Simulation summary

wz-AlN with a cation-site B concentration of 6.25%, stress-free, one quasi-random Al45B3N48 cell, lowest unconstrained path found for polarization reversal in 48 formula units / HSE06 on r²SCAN+rVV10 geometries / theoretical band gap (at the transition state) 5.19 eV
XeF2 adsorbed on hydroxylated wurtzite ZnO(10-10), with 3.0 terminal OH, 3.0 bridging OH and 3.0 H2O per nm², coverage 0.75 per nm², intact / r²SCAN+rVV10 (remark: at best metastable, as a reacted form is lower in r2SCAN+rVV10) / shortest nonbonded distance from adsorbate F to surface Zn 2.87 Å / largest change in Xe-F bond length on adsorption 0.031 Å
PF$_{2}$ on MnP-type RhSi(011), Si-terminated, in the b < a < c axis setting / r²SCAN+rVV10//rev-vdW-DF2 (remark: the same calculation in rev-vdW-DF2 missed its lab check) / formation energy (against HF(g), PH3(g) and H2(g)) -1.96 eV
amorphous InGaZnO$_{4}$ quenched at 3 K/ps, In atom (bonded to 5 O; 1.97 Å from the defect) at an O vacancy (charge +2; the missing O was bonded to 2 In, 1 Ga and 1 Zn; nearest metals In at 2.0 Å, Zn at 2.1 Å, Ga at 2.3 Å, In at 2.8 Å and In at 2.8 Å) / r2SCAN (remark: not checked against measurements; a learned potential made the glass; includes a lasting rearrangement of the glass; without the cell's charged background, about 0.2 eV higher per unit of positive charge; with the core hole its sign may differ) / initial-state In 1s binding-energy shift (relative to its element's mean in the defect-free film) -0.03 eV / initial-state In 1s binding-energy shift (relative to the same atom without the defect) -0.03 eV
an isolated pair of neutral Mg and Sb atoms, lowest electronic state found, relative to the separate atoms / scalar-relativistic r²SCAN (remark: not checked against measurements) / interaction energy (0.2 Å apart) 10861.9 eV / interaction energy (0.25 Å apart) 6692.3 eV / interaction energy (0.3 Å apart) 4445.5 eV / interaction energy (0.35 Å apart) 3102.2 eV / interaction energy (0.45 Å apart) 1585.7 eV / interaction energy (0.5 Å apart) 1168.8 eV
SiO$_{2}$(101) (α-cristobalite, 4.9 single silanols/nm²), band of the skeletal bend at N bonded to two C and Hf (mixed with the Hf-N stretch of N bonded to two C and Hf; rock of CH3 bonded to N; one mode per cell) at the reacting site after the step O-H* + HfCp(NMe2)3 → O-Hf(C5H5)(NMe2)2* + HNMe2, 1.6 nm² cell / r²SCAN+rVV10 (remark: the product may have lower forms) / share of the named motion in the band 36 %
cubic Y$_{2}$O$_{3}$, fluorine–fluorine defect pair (F$_{\mathrm{O}}$–F$_{\mathrm{O}}$), in its lowest form at each charge / DD-r²SCAN (remark: not checked against measurements) / lowest principal value of the elastic dipole (positive if it expands the crystal) (charge 0) 3.6 eV / middle principal value of the elastic dipole (positive if it expands the crystal) (charge 0) 5.2 eV / highest principal value of the elastic dipole (positive if it expands the crystal) (charge 0) 6.1 eV
F at an interstitial site in amorphous In-Ga-Zn oxide (In:Ga:Zn = 3:2:1 at. ratio), at a site where it rests at charge -1 as a fluoride ion, with F bonded to Zn at 2.09 Å, In at 2.15 Å, In at 2.34 Å, Fermi level at the conduction band minimum, against ½F2 / HISS (remark: a learned potential made the glass; not checked against measurements; one site in one model) / formation energy (charge -1) -3.84 eV
HCN* dissociation to CH* + N* on N/Ru(0001) with an initial coverage of 5.9 N atoms/nm², 1.02 nm² cell / r²SCAN+rVV10//rev-vdW-DF2 (remark: the same calculation in rev-vdW-DF2 missed its lab check on clean surfaces' barriers; the barrier may be too high, as the path starts above the reactants' lowest state) / activation barrier from the adsorbed reactant 1.27 eV / reverse activation barrier from the separately adsorbed products 1.61 eV / energy of the transition state less that on the clean surface, both relative to the gas 1.51 eV
short-circuited TiN(111)/Hf$_{0.5}$Zr$_{0.5}$O$_{2}$(001)/TiN(111) capacitor with a polar Pca2_1 film and Ti-terminated electrodes, 8 cation planes thick, ordered alloy, rock-salt TiN strained to fit the film, abrupt single-domain model, polarization counted from cubic fluorite, with 1 O added for each outermost cation at its top interface, polarized toward the top interface / LDA on r²SCAN+rVV10 geometries (remark: not checked against measurements; a band edge is near the Fermi level in r2SCAN+rVV10, so carriers may spill into the film) / out-of-plane electric field in the film (negative if it opposes the polarization) -2.5 MV/cm
tetragonal (P42/nmc) HfO2 with Ti on 6.25% of the cation sites, clamped to the polar phase's (111) plane at +1% biaxial strain, in its own lowest orientation, one quasi-random Hf30Ti2O64 cell / PBEsol (remark: not checked against measurements; the tetragonal cell is distorted, and is tetragonal only on average) / shortest edge of the pseudocubic cell 5.015 Å / middle edge of the pseudocubic cell 5.068 Å / longest edge of the pseudocubic cell 5.184 Å
the aqueous cleavage of the Si-O bond of Si(OH)3-OSi(OH)3 (a cluster model of SiO2) by F⁻, 3 further explicit waters, etchant at 1 mol/L, associative path / ωB97M-V/C-PCM//B3LYP-D4 (remark: this method missed its lab check) / Gibbs energy of the reactant complex relative to the separated reactants (25 °C) -13.8 kJ/mol / Gibbs energy of the first transition state relative to the separated reactants (Si-F forms, 25 °C) 15.7 kJ/mol / Gibbs energy of the intermediate relative to the separated reactants (adduct, 25 °C) 0.6 kJ/mol / Gibbs energy of the second transition state relative to the separated reactants (Si-O breaks, 25 °C) 40.8 kJ/mol / Gibbs energy of the product complex relative to the separated reactants (25 °C) 15.5 kJ/mol
a-InGaZnO (In:Ga:Zn = 4:1:1), In atom (bonded to 5 O; 3.19 Å from the defect) at an O vacancy (charge 0; the missing O was bonded to 2 In and 1 Ga; nearest metals In at 1.6 Å, In at 1.8 Å, Ga at 2.8 Å, In at 3.2 Å and In at 3.9 Å) / r2SCAN (remark: not checked against measurements; a learned potential made the glass; includes a lasting rearrangement of the glass; with the core hole its sign may differ) / initial-state In 1s binding-energy shift (relative to its element's mean in the defect-free film) -0.04 eV / initial-state In 1s binding-energy shift (relative to the same atom without the defect) 0.10 eV
wurtzite AlN (P6$_{3}$mc), cobalt substituting for aluminum (Co$_{\mathrm{Al}}$), in its lowest form at each charge / HSE06 (remark: not checked against measurements) / lowest principal value of the elastic dipole (positive if it expands the crystal) (charge 0) 2.0 eV / middle principal value of the elastic dipole (positive if it expands the crystal) (charge 0) 2.1 eV / highest principal value of the elastic dipole (positive if it expands the crystal) (charge 0) 3.3 eV
reaction MoH2Cp2* → MoHCp2* + H* on Si-terminated tetragonal MoSi2(112) / harmonic transition-state theory on rev-vdW-DF2 (remark: this method missed its lab check on barriers) / log10 of the forward rate constant in s⁻¹ (200 °C) 9.5 / log10 of the forward rate constant in s⁻¹ (300 °C) 10.1 / log10 of the forward rate constant in s⁻¹ (400 °C) 10.6 / log10 of the backward rate constant in s⁻¹ (300 °C, per site at unit coverages) 2.0 / log10 of the reaction probability per collision from the gas (300 °C) 0.0
gas-phase dissociative ionization e⁻ + Mo(NtBu)F → MoF + NtBu⁺ (rearranged) + 2 e⁻ / ωB97M-V//ωB97X-D3(BJ) (remark: not checked against measurements) / thermochemical threshold energy at 0 K 10.67 eV
isolated Mo⁰–Mo⁰ atom pair, lowest electronic state found, head-on collision, by centre-of-mass energy / scalar-relativistic r²SCAN (remark: not checked against measurements) / distance of closest approach (at 1000 eV) 0.671 Å / distance of closest approach (at 3000 eV) 0.4756 Å
Co(0001) (clean surface), reaction Ru(EtCp)2 → C14H17Ru* + H* (by C-H scission; Ru(EtCp)2 = bis(ethylcyclopentadienyl)ruthenium), 0.84 nm² cell / rev-vdW-DF2//r²SCAN+rVV10 (remark: r2SCAN+rVV10 missed its lab check on barriers; crowded by its periodic images; the saddle may be that of another motion) / transition-state energy (relative to the separated reactants) -0.39 eV
reaction in which HO$_{2}$⁻ in water oxidizes the silicon–silicon bond of the Si model cluster SiF$_{3}$-SiH$_{3}$, 3 further explicit waters, etchant at 1 mol/L, multistep oxidation / r²SCAN-D4/SMD//B3LYP-D4 (remark: this method missed its lab check; in ωB97M-V/SMD it lies below a neighboring minimum, so is no barrier from that side) / Gibbs energy of the second transition state relative to the separated reactants (2 H transfers, 25 °C) -8.2 kJ/mol / Gibbs energy of the fourth transition state relative to the separated reactants (Si-O breaks, 25 °C) -38.9 kJ/mol
β-Ga$_{2}$O$_{3}$:W (C2/m, [W] = 6.3×10²⁰ cm⁻³, on 1.67% of Ga sites), periodic array of neutral dopants, site beside 6 O, at the undoped r2SCAN lattice, site symmetry m, no spin-orbit coupling / TASK on r²SCAN geometries (remark: not checked against measurements) / magnetic moment per dopant 3 μB / magnetic moment on W 2.40 μB / magnetic moment on W's neighbors 0.00 μB
reaction Pt(CH3)(cod)* → Pt(cod)* + CH3* on Si-terminated PtSi(011) (axes b < a < c), cod: 1,5-cyclooctadiene / harmonic transition-state theory on optB88-vdW//rev-vdW-DF2 (remark: the same calculation in rev-vdW-DF2 missed its lab check on barriers) / log10 of the forward rate constant in s⁻¹ (200 °C) 8.3 / log10 of the forward rate constant in s⁻¹ (300 °C) 9.0 / log10 of the forward rate constant in s⁻¹ (400 °C) 9.5 / log10 of the backward rate constant in s⁻¹ (300 °C, per site at unit coverages) -3.6
dissociative electron ionisation of an isolated InF$_{2}$I molecule giving neutral InF$_{2}$, I⁺ and 2 outgoing electrons / ωB97M-V//ωB97X-D3(BJ) (remark: not checked against measurements) / thermochemical threshold energy at 0 K 12.85 eV
a free-standing (110) film of 8 cation layers cut from monoclinic (P21/c) HfO2, with 1 HCl taken up on each face per 38 Å² cell / r²SCAN on r²SCAN+rVV10 geometries (remark: not checked against measurements) / surface energy (mean of both faces, relative to the crystal and free HCl at 0 K) 0.63 J/m2 / energy relative to the bulk monoclinic (P21/c) phase and free HCl at 0 K 186.6 meV per cation / energy change from the bare film (per HCl taken up, negative if favorable) -2.438 eV
organosilicate glass (SiCOH) with one methyl group to three Si (modelled as Si30C10O55H30), one H2O molecule, at one cell's bottleneck, in a ring of 10 Si and 10 O atoms, centred 2.58 Å from the nearest atom of the undisturbed glass, closest contact H to O 1.86 Å / r²SCAN+rVV10 (remark: not checked against measurements; the glass is a bond-switching model) / barrier to permeation (highest point of the easiest path through the glass, relative to the free gas) -0.08 eV / barrier to diffusion (highest point of the easiest path through the glass, relative to the lowest site) 0.47 eV / zero-point correction to the barrier to permeation 0.10 eV